DFT results

crystal, system, method, remark, result
one He atom on free-standing monolayer 1H-MoS2 with a hole of one ring (three Mo and three S columns), at the TS for diffusion through the layer, r2SCAN+rVV10, the empty sheet may be in a higher spin state, deformation energy E_def of the sheet -0.01 eV
one Sc atom on suspended single-layer 1H-MoTe₂ with one O substituting for Te on the upper side, at the first-order saddle point of the penetration path, r2SCAN+rVV10, "the highest hop lies on one face, not in the crossing", sheet deformation energy 2.91 eV
one Ca atom on free-standing monolayer 1H-WSe2 with two neighbouring Se vacancies in the upper face, at the transition state for passing through, r2SCAN+rVV10, -, sheet deformation energy 6.66 eV
one Cr atom on free-standing intact monolayer h-BN under 2% biaxial tension, at the first-order saddle point of the penetration path, r2SCAN+rVV10, -, sheet deformation energy 11.72 eV